A neutral Sr vacancy in SrAgGe3 [I4mm] (25-atom cell) was studied in optPBE-vdW, where its near-Fermi-level density of states (DOS, window half-width ≈ 0.4 eV) equals 0.339 states/eV per atom.
Within PBEsol, a (10-10)-oriented surface of Fe3Al [P63/mmc, hexagonal] (8.8 Å thick layer) is found to have a near-Fermi-level density of states (DOS, window half-width ≈ 0.2 eV) of 1.066 states/eV per atom, a spin polarization around the Fermi energy of -6.46 % and a maximum local spin moment of 2.286 μB.